Q: What does GGA-PBE give for the (001) surface of V2WGe6 (C222) (6.6 Å film)?
A: The average distance from each atom to its closest neighbor is 2.568 Å, the film thickness (nucleus to nucleus) is 4.780 Å and the shortest interatomic contact is 2.486 Å.